Simulation summary

r²SCAN gives praseodymium magnesium iridium oxide (Pr2MgIrO6) (space group P21/c, no. 14) a mean Bader charge (Pr) of 2.21 e, a mean Bader charge (Mg) of 1.76 e, a mean Bader charge (Ir) of 1.69 e and a mean Bader charge (O) of -1.31 e.
r²SCAN gives indium arsenide (InAs3) (space group R-3m, no. 166) a states at the Fermi level of 0.20 per eV per atom.
r²SCAN gives intermetallic Mg2Cu6Ga5 (space group Pm-3, no. 200) a nearest neighbours (Cu–Ga) of 2.44 Å and a nearest neighbours (Mg–Cu) of 2.82 Å.
r2SCAN+rVV10 shifted to the HSE06 gap predicts that BiCdO2At (space group P21/m, no. 11) has a calculated onset above band gap of 0.40 eV, an onset of direct absorption at 10 per μm of 3.74 eV, a direct absorption at 589 nm of 0.00 per μm and an efficiency of an ideal solar cell 0.5 μm thick by direct absorption of 6.5 %.
r²SCAN predicts that intermetallic Zr5Ru6Zn (space group Immm, no. 71) has an interband ε2 (3 eV) of 24 and an interband ε2 (5 eV) of 15.
r2SCAN+rVV10 gives InGeTe3 (space group P21/m, no. 11) an electrons per atom (filled shells, In 5s) of 1.2, a band centre from the Fermi level (filled shells, In 5s) of -5.91 eV, an electrons per atom (filled shells, In 5p) of 1.7, an electrons per atom (filled shells, Ge 4s) of 1.7, a band centre from the Fermi level (filled shells, Ge 4s) of -7.83 eV and an electrons per atom (filled shells, Ge 4p) of 2.3.
r²SCAN gives strontium platinum oxide (Sr2Pt2O7) (space group Fd-3m, no. 227) a log moment slope with log volume of 0.07 and a hydrostatic bulk modulus of 157 GPa.
r2SCAN shifted to the HSE06 gap predicts that NaClO4·H2O (space group C2/c, no. 15) has a refractive index at long wavelengths of 1.49, an electronic permittivity of 2.22, a refractive index at 589 nm of 1.50, a birefringence at long wavelengths of 0.026, a birefringence at 589 nm of 0.026 and a Abbe number of 78.